First-principles data

With PET-OMat-S (machine-learned potential), we obtain for NaFeSb2O6 (R3) (remark: not the ground state) a compression modulus of 43 GPa.
Calculations on LuSc2ZnN (lutetium scandium zinc nitride) (P4/mmm) with HSE yield a compression modulus of 107 GPa.
With SevenNet-l3i5+D3(BJ) (machine-learned potential), we obtain for BaBiLiSSe2 (Cmcm) a compression modulus of 46 GPa.
With r²SCAN, we obtain for MgHg2ZnTe4 (magnesium mercury zinc telluride) (P-4m2) a compression modulus of 41 GPa.
With PBEsol+D3(BJ), we obtain for CdHgSe2 (cadmium mercury selenide) (P-4m2) a compression modulus of 65 GPa.
With r²SCAN, we obtain for InGa3N4 (indium gallium nitride) (R3m) (on the lattice of InAl3N4) a compression modulus of 233 GPa.
With r²SCAN, we obtain for intermetallic MnFe3Pt12 (Im-3m) (remark: not the ground state) a compression modulus of 243 GPa.
Calculations on intermetallic FeCo3Ni (P21/m) with EAM (force field) yield a compression modulus of 165 GPa.
Calculations on Zr4TiNbN6 (zirconium titanium niobium nitride) (Amm2) with PET-OMat-S (machine-learned potential) yield a compression modulus of 236 GPa.
Calculations on Cr3AlN2 (P63/mmc) (on the lattice of Ti3AlN2) with GGA-PBEsol yield a compression modulus of 56 GPa.
With PET-MAD-S 1.6 (machine-learned potential), we obtain for SrPbW2S8 (I-4) a compression modulus of 40 GPa.
With SevenNet-0 (machine-learned potential), we obtain for Mn2IrRu2PtAl2 (P-4m2) a compression modulus of 226 GPa.
Calculations on Ti3TaCN (Amm2) with MACE-MPA-0 (machine-learned potential) yield a compression modulus of 222 GPa.
With PET-OMat-S (machine-learned potential), we obtain for Rb3BiAs6Se12 (P-3) a compression modulus of 11 GPa.
With PET-OMat-S (machine-learned potential), we obtain for Fe5PtPdNi3 (P4mm) a compression modulus of 140 GPa.
Calculations on Hf8Ru3Ni (P4/mmm) with GGA-PBEsol yield a compression modulus of 157 GPa.
With HSE, we obtain for LaRhIn4Si2 (lanthanum rhodium indium silicide) (P4/mmm) a compression modulus of 84 GPa.
Calculations on GdAgOSe (P4/nmm) with SevenNet-0 (machine-learned potential) yield a compression modulus of 78 GPa.
With GGA-PBEsol, we obtain for intermetallic V8CrRe (C2/m) a compression modulus of 225 GPa.
With HISS, we obtain for Ca3BeN2O (P4/mmm) a compression modulus of 103 GPa.
Calculations on Ti2MnPt2CuIn2 (P-4m2) (on the lattice of Ti2MnPt2CuAl2) with MACE-MPA-0 (machine-learned potential) yield a compression modulus of 265 GPa.
Calculations on TaNb2MoC4 (tantalum niobium molybdenum carbide) (P1) (P1 order) with PET-MAD-S 1.6 (machine-learned potential) yield a compression modulus of 262 GPa.
With GGA-PBEsol, we obtain for intermetallic FeRh2Al4 (I4/mmm) a compression modulus of 171 GPa.
Calculations on intermetallic Nb3Ru6AlNi2 (Immm) with MACE-MPA-0 (machine-learned potential) yield a compression modulus of 249 GPa.
Calculations on La2Y2In2O (I4/mmm) with r²SCAN yield a compression modulus of 62 GPa.
With r²SCAN, we obtain for TaPd12 (Im-3) a compression modulus of 171 GPa.
Calculations on intermetallic VPt2Al4 (R-3m) with r²SCAN (remark: not the ground state) yield a compression modulus of 159 GPa.
Calculations on 9R Li (R-3m) with GGA-PBEsol yield a compression modulus of 14 GPa. When Li (Im-3m) is measured, the bulk modulus is 11.6 GPa (isothermal).
Calculations on ScNb4Fe5 (P4/mmm) with MACE-MPA-0 (machine-learned potential) yield a compression modulus of 157 GPa.
Calculations on CsPdO6I (P312) with GGA-PBEsol yield a compression modulus of 54 GPa.
With HSE, we obtain for Ba2GeTe3 (P-3m1) (on the lattice of Ba2SnTe3) a compression modulus of 28 GPa.
Calculations on intermetallic VPt3 (Pmmn) with HSE yield a compression modulus of 279 GPa.